Simulation summary

Pd₃Au₂Al in Cmmm, (010) surface plane, 18.6 Å thin film by r²SCAN+SOC (remark: doubtful: it includes the strain energy of another functional's geometry) → surface energy σ 1.56 J/m2